Calculated properties

With r2SCAN+rVV10 with independent particles and r2SCAN+rVV10's gap, where absorption reaches 1 per μm, we obtain for ZnTe (space group F-43m) a photon energy at which absorption reaches 1 per μm of 1.88 eV.

With r²SCAN, we obtain for the lithium zirconium sulfide Li₂ZrS₃ (space group C2/c) a volume of 17.9 Å³/atom.

Calculations on the tantalum nickel phosphide TaNiP₂ (space group Pnma) with r²SCAN yield a volume of 14.0 Å³/atom.

Calculations on half-Heusler TaRuSb with r2SCAN, fully quasi-harmonic yield a mean linear thermal expansion at 300 K in the full quasi-harmonic approximation by r2SCAN of 5.9 10⁻⁶/K.

Calculations on the calcium rhodium germanide Ca₃Rh₂Ge₃ (space group Cmcm) with r²SCAN yield a net moment of 0.00 μB/atom.

With r²SCAN, we obtain for KBF₄ (space group F-43m) (remark: without LO-TO splitting) a top optical phonon of 1073 cm-1.

Calculations on the lanthanum zirconium nitride LaZrN₂ (space group P6₃/mmc) with r2SCAN+rVV10 yield a net moment of 0.00 μB/atom.

With r2SCAN+rVV10, we obtain for ZrNBr (space group Pmmn) a lowest optical vibration of 54 cm⁻¹ and a highest vibration at Γ, with the longitudinal shift of 707 cm⁻¹.

With r²SCAN, we obtain for the sodium lead oxide Na₂PbO₃ (space group C2/m) a net moment of 0.00 μB/atom.

Calculations on the lithium silver boride Li₂AgB (space group P-3m1) with r²SCAN yield a density of 3.95 g/cm³, an energy above competing phases of 71 meV/atom, a cohesive energy of 3.19 eV/atom and a states at Fermi level of 0.23 per eV per atom.

With strained cells' stresses (r2SCAN+rVV10), we obtain for NaHSe (space group R3m) (temperature: 300, carriers: holes, doping: 19) a longitudinal modulus, as AMSET was given it of 34 GPa.

With r2SCAN+rVV10, we obtain for Na3N (space group Pm-3m) a net moment of 0.00 μB/atom.

With r²SCAN, we obtain for double perovskite Ba₂CaTeO₆ a volume of 14.9 Å³/atom.

With r2SCAN+U, we obtain for the lithium nickel iron oxide Li₃Ni₅FeO₉ (space group C2/m) a volume of 8.7 Å³/atom.

With r²SCAN, we obtain for Ca₇Mg₅Te₄O₂₄ (space group R3) a static permittivity of 26.0.

With r2SCAN+rVV10, we obtain for AuTe₂Br (space group Cmcm) a net moment of 0.00 μB/atom.